LaRuZn2 (P21/m); DFT-r2SCAN; worst-axis resistivity scaling figure of merit ρ0 × λ: 21.0 ×10⁻¹⁶ Ω m²
6R-S2Ta; r2SCAN+rVV10; worst-axis resistivity scaling figure of merit ρ0 × λ: 708 ×10⁻¹⁶ Ω m²; spin polarization of the current: 7 %
tetragonal CoIr3La2Si4 (P-4m2, #115); DFT-r2SCAN; worst-axis resistivity scaling figure of merit ρ0 × λ: 53.7 ×10⁻¹⁶ Ω m²
Nb3Fe8Cu (R3m); DFT-r2SCAN; worst-axis resistivity scaling figure of merit ρ0 × λ: 21.6 ×10⁻¹⁶ Ω m²; spin polarization of the current: 16 %
monoclinic In6MgPd2 (C2/m, #12); DFT-r2SCAN; worst-axis resistivity scaling figure of merit ρ0 × λ: 18.5 ×10⁻¹⁶ Ω m²
Ti3ON (R3c); DFT-r2SCAN; worst-axis resistivity scaling figure of merit ρ0 × λ: 15.8 ×10⁻¹⁶ Ω m²
tetragonal Hf2MnPt (P4/mmm, #123); DFT-r2SCAN; worst-axis resistivity scaling figure of merit ρ0 × λ: 10.5 ×10⁻¹⁶ Ω m²; spin polarization of the current: 27 %
monoclinic MoS3Ti (P2_1/m, #11); DFT-r2SCAN; worst-axis resistivity scaling figure of merit ρ0 × λ: 43.5 ×10⁻¹⁶ Ω m²
monoclinic Ga4Sc3Zn2 (C2/m, #12); DFT-r2SCAN; worst-axis resistivity scaling figure of merit ρ0 × λ: 16.4 ×10⁻¹⁶ Ω m²
orthorhombic Ca2Rh3Sn5 (Cmc2_1, #36); DFT-r2SCAN; worst-axis resistivity scaling figure of merit ρ0 × λ: 43.3 ×10⁻¹⁶ Ω m²
tetragonal AlNb2Sb3 (P-4m2, #115); DFT-r2SCAN; worst-axis resistivity scaling figure of merit ρ0 × λ: 80.5 ×10⁻¹⁶ Ω m²
monoclinic GaInMg5 (C2/c, #15); DFT-r2SCAN; worst-axis resistivity scaling figure of merit ρ0 × λ: 17.3 ×10⁻¹⁶ Ω m²
tetragonal CuGeNbSi (P4/nmm, #129); DFT-r2SCAN; worst-axis resistivity scaling figure of merit ρ0 × λ: 46.0 ×10⁻¹⁶ Ω m²
tetragonal Ir9Mn2Ru (P4/mmm, #123); DFT-r2SCAN; worst-axis resistivity scaling figure of merit ρ0 × λ: 19.0 ×10⁻¹⁶ Ω m²
orthorhombic MoPtTi3 (Cmcm, #63); DFT-r2SCAN; worst-axis resistivity scaling figure of merit ρ0 × λ: 55.7 ×10⁻¹⁶ Ω m²
tetragonal Gd2Pt4Si3Zn (P-4m2, #115); DFT-r2SCAN; worst-axis resistivity scaling figure of merit ρ0 × λ: 32.9 ×10⁻¹⁶ Ω m²
CaZr2Pt2 (I4/mmm); DFT-r2SCAN; worst-axis resistivity scaling figure of merit ρ0 × λ: 27.7 ×10⁻¹⁶ Ω m²
monoclinic Bi3Ca3Pd (C2/m, #12); r2SCAN+rVV10; worst-axis resistivity scaling figure of merit ρ0 × λ: 96.4 ×10⁻¹⁶ Ω m²
monoclinic Ag2GaSe3 (Cc, #9); r2SCAN+rVV10; worst-axis resistivity scaling figure of merit ρ0 × λ: 44.9 ×10⁻¹⁶ Ω m²
tetragonal AgBaIn2Sn (I4mm, #107); DFT-r2SCAN; worst-axis resistivity scaling figure of merit ρ0 × λ: 122 ×10⁻¹⁶ Ω m²
rhombohedral AsSr3 (R-3m, #166); r2SCAN+rVV10; worst-axis resistivity scaling figure of merit ρ0 × λ: 132 ×10⁻¹⁶ Ω m²; spin polarization of the current: -31 %
tetragonal GaRh4Zn3 (I4/mmm, #139); DFT-r2SCAN; worst-axis resistivity scaling figure of merit ρ0 × λ: 9.73 ×10⁻¹⁶ Ω m²
hexagonal Ir6NbW (P-6m2, #187); DFT-r2SCAN; worst-axis resistivity scaling figure of merit ρ0 × λ: 14.5 ×10⁻¹⁶ Ω m²
orthorhombic Ga3Pt2Sr3 (Cmcm, #63); DFT-r2SCAN; worst-axis resistivity scaling figure of merit ρ0 × λ: 65.3 ×10⁻¹⁶ Ω m²